Computed values

CuPt-ordered In2AsSb [No. 160], (11-20) biaxial strain, ε = +0.8%
functional: DFT-LDA
remark: doubtful
electronic density of states near the Fermi level (within about 0.2 eV): 0.030 states/eV per atom

delafossite PdCoO2
functional: DFT (PBEsol)
electronic density of states near the Fermi level (within about 0.2 eV): 0.213 states/eV per atom
⟨vF⟩: 4.118 10⁵ m/s

Co1 Fe1 Mn1 Ni5 [No. 47]
functional: DFT (PBEsol)
electronic density of states near the Fermi level (within about 0.2 eV): 0.808 states/eV per atom
spin polarisation near the Fermi level: -16.11 %
maximum atom-resolved spin moment: 3.051 μB

Ta3Cr3Ga2 [Pmm2]
functional: optB88-vdW
electronic density of states near the Fermi level (within about 0.2 eV): 0.894 states/eV per atom
maximum atom-resolved spin moment: 0.000 μB

C1 Si6 Sn1 [No. 160], (0001) biaxial strain, ε = +1%
functional: DFT (PBE)
remark: doubtful
electronic density of states near the Fermi level (within about 0.2 eV): 0.085 states/eV per atom

Cr1 N3 Ti1 Zr1 [No. 44]
functional: DFT (PBEsol)
electronic density of states near the Fermi level (within about 0.2 eV): 0.363 states/eV per atom
spin polarisation near the Fermi level: -17.00 %
maximum atom-resolved spin moment: 2.391 μB

CoFe [Cmmm], +1.5% uniaxial strain along [001]
functional: DFT-LDA
electronic density of states near the Fermi level (within about 0.2 eV): 0.964 states/eV per atom
⟨vF⟩: 3.388 10⁵ m/s
spin polarisation near the Fermi level: -64.07 %
maximum atom-resolved spin moment: 2.546 μB
E_strained − E_unstrained: 2.072 meV atom⁻¹
tension-positive uniaxial stress: 4.204 GPa
experiment: unstrained CoFe (Pm-3m): ordered moment 2.9 μB (for Fe)

Ge2 Mo1 Nb1 Si2 [No. 22]
functional: r2SCAN meta-GGA
electronic density of states near the Fermi level (within about 0.2 eV): 0.423 states/eV per atom

Ag3 Cu3 Sn2 [No. 6], (001) biaxial strain, ε = +1.5%
functional: revPBE
electronic density of states near the Fermi level (within about 0.2 eV): 0.302 states/eV per atom
average in-plane stress (tensile positive): 2.012 GPa

MnP-type nickel monosilicide, (010)-plane biaxial strain: -2.4%, cell clamped out of plane
functional: r2SCAN meta-GGA
electronic density of states near the Fermi level (within about 0.2 eV): 0.220 states/eV per atom

InAlO3 [Pm-3m]
functional: DFT (PBE)
electronic density of states near the Fermi level (within about 0.2 eV): 0.270 states/eV per atom
shear modulus (VRH average): 81.55 GPa
isotropic Young's modulus in the Voigt–Reuss–Hill (VRH) scheme: 212.4 GPa
elastic modulus C11: 265.6 GPa
elastic modulus C12: 136.1 GPa
elastic modulus C44: 95.12 GPa

PbSiGe6 [Amm2], +1.6% uniaxial strain along [010], other dimensions held
functional: SCAN
remark: doubtful: the k-mesh, or the interpolation on it, may be too coarse
electronic density of states near the Fermi level (within about 0.2 eV): 0.083 states/eV per atom

Cu1 Mn1 N2 Rb1 [No. 115], under 6 GPa
functional: DFT (PBE)
electronic density of states near the Fermi level (within about 0.2 eV): 0.445 states/eV per atom
spin polarisation near the Fermi level: 63.41 %
maximum atom-resolved spin moment: 2.522 μB

Zr2InC MAX phase, uniaxial strain ∥ [0001]: -1%
functional: WC
electronic density of states near the Fermi level (within about 0.2 eV): 0.297 states/eV per atom

PtSeTe [P3m1], at 2 GPa
functional: rVV10
electronic density of states near the Fermi level (within about 0.2 eV): 0.351 states/eV per atom
⟨vF⟩: 5.045 10⁵ m/s

S2 Se2 Sn1 V1 [No. 156]
functional: PBE+D3(BJ)
remark: doubtful
electronic density of states near the Fermi level (within about 0.2 eV): 0.252 states/eV per atom
spin polarisation near the Fermi level: 76.79 %